Calculated properties

According to r2SCAN+rVV10, the reaction N-H* + HfCl4 → N-HfCl3* + HCl at a full inhibitor layer of pivalic acid (bound by tBuCOOH + NH2* → C5H9O2* + NH3; 3.4 per nm²), less one molecule per cell, on a-Si3N4 with an areal density of 4.3 per nm² for NH2 and 4.3 per nm² for NH (simulation cell cross-section 1.16 nm²) (remark: not checked against measurements; its edge-sharing tetrahedra may be unusually reactive; one patch of a glass that a learned potential made; the slab has a lower form) has a reaction energy (from the separated reactants to the separated products) of 0.46 eV.
According to rev-vdW-DF2//r2SCAN+rVV10, the reaction SiH3(nBu) → C4H11Si* + H* (by C-H scission; SiH3(nBu) = butylsilane) on clean W(110) surface (simulation cell cross-section 1.13 nm²) (remark: not checked against measurements) has a reaction energy (from the separated reactants to the adsorbed products) of -2.89 eV.
According to RPBE//rev-vdW-DF2, CH3CH(CH2)NC(CH3)NCH(CH3)CH3(ads) → CH3CH(CH)NC(CH3)NCH(CH3)CH3(ads) + H(ads) on the Co(0001) surface (remark: not checked against measurements) has a reaction energy (each species adsorbed separately) of -0.18 eV.
At the RPBE//rev-vdW-DF2 level, the reaction Al(C2H5)2(acac)* → Al(C2H5)(acac)* + C2H5* on Al/Rh-terminated RhAl(110) (acac: acetylacetonate) (remark: this method puts whole depositions too far uphill) shows a reaction energy (each species adsorbed separately) of -0.46 eV.